Computed values

With rev-vdW-DF2, we obtain for substitutional I at the Ir site 2.3 Å below the Al/Ir-terminated IrAl(110) surface a height of I above the clean surface's top atoms of -1.74 Å, a displacement of I from the lattice site of 0.60 Å, a distance from I to the nearest Ir of 2.67 Å, a distance from I to the nearest Al of 2.80 Å, a Bader charge of I of -0.35 e and a largest displacement of a host atom of 0.64 Å.
With rev-vdW-DF2, we obtain for a single I dopant replacing a host atom 4.6 Å under the Ta(110) surface a height of I above the clean surface's top atoms of -4.60 Å, a displacement of I from the lattice site of 0.03 Å, a distance from I to the nearest Ta of 2.92 Å, a Bader charge of I of -0.78 e and a largest displacement of a host atom of 0.11 Å.
Calculations on a single substitutional I impurity in the surface plane of Rh(100) (off-site relaxation of I) with rev-vdW-DF2 (remark: metastable, as the impurity lies lower away from the site) yield a height of I above the clean surface's top atoms of 1.19 Å, a displacement of I from the lattice site of 1.19 Å, a distance from I to the nearest Rh of 2.88 Å, a Bader charge of I of -0.08 e and a largest displacement of a host atom of 0.04 Å.
With rev-vdW-DF2, we obtain for Si-terminated MnP-type RhSi(011) with one Si atom replaced by I at a depth of 2.6 Å (b < a < c setting) a height of I above the clean surface's top atoms of -2.34 Å, a displacement of I from the lattice site of 0.22 Å, a distance from I to the nearest Rh of 2.57 Å, a distance from I to the nearest Si of 2.94 Å, a Bader charge of I of 0.31 e and a largest displacement of a host atom of 0.54 Å.